crystal & space group & functional & remark & energy per atom referenced to the P4/mmm-ordered phase with 22% unlike pairs [meV atom⁻¹] \\
\hline
ScTiN$_2$ & P4mm & LAK & doubtful: it includes the strain energy of another functional's geometry & 3.272 \\